Calculated properties

crystal & system & functional & remark & transition level above valence band of orthorhombic Hf0.5Zr0.5O2 (+2/+1) [eV] & transition level above valence band of orthorhombic Hf0.5Zr0.5O2 (+1/0) [eV] \\
\hline
an O vacancy near the interface of orthorhombic Hf0.5Zr0.5O2(100) on amorphous SiO2 & 3.3 Å into the amorphous SiO2 from interface 2, at a site bonded to 2 Si & r2SCAN & one site in one model; a metastable level in HSE06; the same calculation in HSE06 missed its lab check & 1.22 & 0.11 \\